DFT results

## H replacing N at the 180° (11$\bar{2}$0) DW in wurtzite-phase AlN, armchair-type IDB, defect with net charge +2e, defect coverage of one per 107 Å², planar wall displacement
PBEsol on r²SCAN+rVV10 geometries results
remark: not checked against measurements; uncorrected for its images' field, which can attract the wall
activation energy of the single wall step that crosses the defect, taken in the easier direction: 1.561 eV
energy barrier for the domain wall to step through the defect in the harder direction: 1.561 eV
highest overall energy barrier for domain-wall motion past the defect in the easier direction: 2.261 eV
maximum cumulative energy rise as the domain wall passes the defect, harder direction: 2.263 eV